Calculated properties

Formula & Symmetry & System & Functional & Remark & Step-step interaction coefficient A (energy per unit length A/w², terrace width w) [meV Å] \\
\hline
TiN & Fm-3m, #225 & close-packed A-type step (square microfacet) on the N-terminated (111) surface, unreconstructed, one layer high & r2SCAN+rVV10 on rescaled PBEsol geometries & not checked against measurements; run without spin, though a magnetic state lies lower; the unreconstructed terrace may be unstable against steps; a single point with large forces left, so relaxing it would change the energy; fitted to a few narrow terraces & 2052 \\